First-principles data

ωB97M-V//ωB97X-D3(BJ) predicts that the gas-phase insertion TiF4 + GeH2 → Ti(GeH2F)F3 (remark: this method missed its lab check on transition metals' reaction enthalpies; the bond is only partly broken in the product) has a 298 K reaction enthalpy of -42.6 kJ/mol, a ΔG of reaction at 100 °C and 1 bar of 9.2 kJ/mol, a ΔG of reaction at 200 °C and 1 bar of 23.5 kJ/mol, a ΔG of reaction at 300 °C and 1 bar of 37.5 kJ/mol and a ΔG of reaction at 400 °C and 1 bar of 51.5 kJ/mol.
CCSD(T)//ωB97X-D3(BJ) gives the gas-phase reaction TaCl₃I₂ + HI → TaCl₂I₃ + HCl (remark: the same calculation in ωB97M-V missed its lab check on transition metals' reaction enthalpies) a 298 K reaction enthalpy of 5.8 kJ/mol.
PW6B95-D3(BJ)//ωB97X-D3(BJ) predicts that the gas-phase reaction CpRh(C2H4)2 + CH₃CH₂OH → Rh(CH₃CH₂O)(C₂H₄)₂ + C5H6 (remark: the same calculation in ωB97M-V missed its lab check on transition metals' reaction enthalpies) has a 298 K reaction enthalpy of 163.3 kJ/mol.
ωB97M-V//ωB97X-D3(BJ) predicts that the gas-phase formation of SiH(CH₃)₃ and GeH₃Cl from SiCl(CH₃)₃ and GeH₄ via ligand exchange (remark: not checked against measurements) has a 298 K reaction enthalpy of 50.4 kJ/mol, a ΔG of reaction at 100 °C and 1 bar of 44.5 kJ/mol, a ΔG of reaction at 200 °C and 1 bar of 43.0 kJ/mol, a ΔG of reaction at 300 °C and 1 bar of 41.5 kJ/mol and a ΔG of reaction at 400 °C and 1 bar of 40.0 kJ/mol.
PBE0-D3(BJ)//ωB97X-D3(BJ) predicts that the formation of Hf(N(CH₃)₂)3(SiHCl₂) and HN(CH₃)₂ from Hf(N(CH₃)₂)4 and SiH₂Cl₂ in the gas phase (remark: not checked against measurements) has a 298 K reaction enthalpy of 50.1 kJ/mol.
r2SCAN-D4//ωB97X-D3(BJ) predicts that the gas-phase ligand exchange Co(CH2CHCH2)(CO)3 + BCl3 → CoCl(CO)3 + BCl2CH2CHCH2 (remark: not checked against measurements) has a 298 K reaction enthalpy of 58.4 kJ/mol.
r2SCAN-D4//PBE0-D3(BJ) gives the gas-phase reaction CH2CCHNH2 → CHCCHNH + H2 (remark: not checked against measurements) a ΔH_298K of reaction of 136.9 kJ/mol.
r2SCAN-D4//ωB97X-D3(BJ) gives the gas-phase protolysis Ta((CH3)3CN)(N(CH3)2)3 + N2H4 → Ta((CH3)3CN)(N(CH3)2)2(NH2NH) + HN(CH3)2 (remark: the same calculation in ωB97M-V missed its lab check on transition metals' reaction enthalpies) a 298 K reaction enthalpy of -24.1 kJ/mol.
PW6B95-D3(BJ)//ωB97X-D3(BJ) gives the gas-phase oxidative addition Cu(hfac) + H2O → CuH(hfac)(OH) (hfac: hexafluoroacetylacetonate) (remark: the same calculation in ωB97M-V missed its lab check on transition metals' reaction enthalpies; a species has a lower, rearranged form) a 298 K reaction enthalpy of 119.6 kJ/mol.
CCSD(T)//ωB97X-D3(BJ) predicts that the gas-phase reaction SiH₂I₂ + CH₃CH₂OH → SiH₂IOCH₂CH₃ + HI has a 298 K reaction enthalpy of -30.8 kJ/mol.
r2SCAN-D4//ωB97X-D3(BJ) predicts that the gas-phase protolysis NbF4I + HI → NbF3I2 + HF (remark: the same calculation in ωB97M-V missed its lab check on transition metals' reaction enthalpies) has a 298 K reaction enthalpy of 42.8 kJ/mol.
ωB97M-V//ωB97X-D3(BJ) gives the gas-phase reaction Ta(CH₃O)₃Cl₂ + CH₃OH → Ta(CH₃O)₄Cl + HCl (remark: this method missed its lab check on transition metals' reaction enthalpies) a 298 K reaction enthalpy of 6.3 kJ/mol, a ΔG of reaction at 100 °C and 1 bar of 12.9 kJ/mol, a ΔG of reaction at 200 °C and 1 bar of 14.8 kJ/mol, a ΔG of reaction at 300 °C and 1 bar of 16.7 kJ/mol and a ΔG of reaction at 400 °C and 1 bar of 18.4 kJ/mol.
r2SCAN-D4//ωB97X-D3(BJ) predicts that Cu(Me-amd) + NH₂ → Cu(CH₃NC(CH₂)NCH₃) + NH₃ in the gas phase (Me-amd: N,N'-dimethylacetamidinate) (remark: the same calculation in ωB97M-V missed its lab check on transition metals' reaction enthalpies) has a 298 K reaction enthalpy of -52.0 kJ/mol.
r2SCAN-D4//ωB97X-D3(BJ) gives the gas-phase ligand exchange Ti(CH3CH(CH3)O)4 + Al(CH3)3 → Ti(CH3CH(CH3)O)3(CH3) + Al(CH3CH(CH3)O)(CH3)2 (remark: not checked against measurements) a 298 K reaction enthalpy of 14.5 kJ/mol.
ωB97M-V//ωB97X-D3(BJ) predicts that the gas-phase reaction WO(OH)₃Cl + H₂O → WO(OH)₄ + HCl (remark: this method missed its lab check on transition metals' reaction enthalpies) has a 298 K reaction enthalpy of 22.3 kJ/mol, a ΔG of reaction at 100 °C and 1 bar of 23.2 kJ/mol, a ΔG of reaction at 200 °C and 1 bar of 23.2 kJ/mol, a ΔG of reaction at 300 °C and 1 bar of 23.2 kJ/mol and a ΔG of reaction at 400 °C and 1 bar of 23.0 kJ/mol.
r2SCAN-D4//ωB97X-D3(BJ) gives the gas-phase reaction Si(OCH₃)₄ + PH₃ → CH₃OSi(OCH₃)(PH₂)OCH₃ + CH₃OH a 298 K reaction enthalpy of 103.7 kJ/mol.
PBE0-D3(BJ)//ωB97X-D3(BJ) gives the gas-phase reaction Rh(Me-amd)(CO)₂ + CH₃CH₂I → Rh(Me-amd)(C₂H₅)I(CO)₂ (Me-amd: N,N'-dimethylacetamidinate) (remark: the same calculation in ωB97M-V missed its lab check on transition metals' reaction enthalpies; a species has a lower, rearranged form; the path may end in a higher isomer of the product) a 298 K reaction enthalpy of -50.9 kJ/mol.
r2SCAN-D4//ωB97X-D3(BJ) gives the vapor-phase protolysis WOCl₄ + HN(CH₃)₂ -> WO(N(CH₃)₂)Cl₃ + HCl (remark: the same calculation in ωB97M-V missed its lab check on transition metals' reaction enthalpies) a 298 K reaction enthalpy of -22.1 kJ/mol.
ωB97M-V//ωB97X-D3(BJ) predicts that the gas-phase ligand exchange Ga(CH3)F2 + Al(CH3)3 → Ga(CH3)2F + Al(CH3)2F (remark: not checked against measurements) has a 298 K reaction enthalpy of -99.3 kJ/mol, a ΔG of reaction at 100 °C and 1 bar of -103.7 kJ/mol, a ΔG of reaction at 200 °C and 1 bar of -104.8 kJ/mol, a ΔG of reaction at 300 °C and 1 bar of -105.8 kJ/mol and a ΔG of reaction at 400 °C and 1 bar of -106.9 kJ/mol.
ωB97M-V//ωB97X-D3(BJ) predicts that the gas-phase insertion pathway from Nb(CH₃)₃Cl₂ + SiF₂ to Nb(SiClF₂)(CH₃)₃Cl (remark: this method missed its lab check on transition metals' reaction enthalpies) has a 298 K reaction enthalpy of -88.7 kJ/mol, a ΔG of reaction at 100 °C and 1 bar of -23.3 kJ/mol, a ΔG of reaction at 200 °C and 1 bar of -6.3 kJ/mol, a ΔG of reaction at 300 °C and 1 bar of 10.4 kJ/mol and a ΔG of reaction at 400 °C and 1 bar of 26.8 kJ/mol.
PBE0-D3(BJ)//ωB97X-D3(BJ) predicts that the gas-phase protolysis YCp3 + HCOOH → Y(HCOO)Cp2 + CpH (remark: the same calculation in ωB97M-V missed its lab check on transition metals' reaction enthalpies) has a 298 K reaction enthalpy of -73.5 kJ/mol.
r2SCAN-D4//ωB97X-D3(BJ) predicts that the gas-phase abstraction Sc(Me-amd)Cp2 + CH3 → Sc(CH3NC(CH2)NCH3)Cp2 + CH4 (Me-amd: N,N'-dimethylacetamidinate) (remark: the same calculation in ωB97M-V missed its lab check on transition metals' reaction enthalpies) has a 298 K reaction enthalpy of -41.5 kJ/mol.
CCSD(T)//ωB97X-D3(BJ) gives B(CH₃)₃ + SiH₃N(CH₃)₂ → B(CH₃)₂(N(CH₃)₂) + SiH₃CH₃ (ligand exchange, gas phase) (remark: not checked against measurements) a 298 K reaction enthalpy of -83.4 kJ/mol.
CCSD(T)//ωB97X-D3(BJ) gives the oxidative addition reaction NiCl₂ + CH₃CH₂I → Ni(C₂H₅)Cl₂I in the gas phase (remark: the same calculation in ωB97M-V missed its lab check on transition metals' reaction enthalpies; spin-contaminated; a ground state's spin is unsure; a species has a lower, rearranged form) a 298 K reaction enthalpy of 67.7 kJ/mol.